Computed values

Within r²SCAN with semicore states, a Zn atom (bonded to 4 O at 1.94 to 2.12 Å) in amorphous In-Zn oxide (In:Zn = 1:5) (defect-free, quenched sample 1) (remark: such values missed their lab check; a learned potential made the glass) is found to have a C_Q(⁶⁷Zn) of 39.6 MHz.